Simulation summary

Calculations on K2C4N4IBr (C2/m) with PBEsol yield a Debye temperature Θ$_D$ from the average sound velocity of 141.9 K.